Simulation summary

Q: What does LDA give for As_Se (site 3 of 5) in Mo₃VSe₇Te (Cm) (sublattice concentration 1/28) (remark: doubtful: it includes the strain energy of another functional's geometry)?
A: The substitutional energy is 1.30 eV.

Task: estimate the HSE06 result for Ru_Zn in ZnTa₂O₆ (zinc tantalate) (P4₂/mnm) (sublattice concentration 1/4).
Answer: substitutional energy 2.01 eV

Task: estimate the r²SCAN+D3(BJ)-ATM result for In_Nb in ilmenite lithium niobate (sublattice concentration 1/8).
Answer: substitutional energy 9.30 eV

Q: What does r²SCAN+SOC give for Ag substituting for Ir (14-fold site) in RuIr2NiAl4 (P4mm) (1 in 8)?
A: The substitutional energy is 2.54 eV.

Q: What does HSE06 give for Ca_Sc in Sc₃IrO₆ (R3̄) (sublattice concentration 1/12) (remark: doubtful: it includes the strain energy of another functional's geometry)?
A: The substitutional energy is 2.95 eV.

Q: What does PBEsol give for Hf substituting for Ta in TaRh (P4/nmm) (1 in 16)?
A: The substitutional energy is -0.21 eV.

Q: What does SevenNet-0+D3(BJ) (machine-learned potential) give for Ge_Ga (site 6 of 7) in Ga₇AlP₂As₆ (R3m) (sublattice concentration 1/21)?
A: The substitutional energy is 0.69 eV.

Q: What does PET-MAD-S 1.6 (machine-learned potential) give for Pb_Si in stannite Cu₂ZnSiTe₄ (sublattice concentration 1/5)?
A: The substitutional energy is 0.09 eV.

Task: estimate the r²SCAN result for Te_As (site 2 of 2) in Ga₅N₂PAs₂ (R3m) (sublattice concentration 1/8) (remark: doubtful).
Answer: substitutional energy 1.01 eV

Q: What does HSE06 give for Ga_Al in Sc₃AlO (Pm3̄m) (sublattice concentration 1/8)?
A: The substitutional energy is -0.32 eV.

Task: estimate the HSE06 result for Bi substituting for Mo in wolframite-type MgMoO4 (P2/c) (1 in 4) (remark: doubtful: it includes the strain energy of another functional's geometry).
Answer: substitutional energy 7.77 eV

Task: estimate the HSE06 result for In_Nb in fergusonite lutetium niobate (sublattice concentration 1/4) (remark: doubtful: it includes the strain energy of another functional's geometry).
Answer: substitutional energy 9.43 eV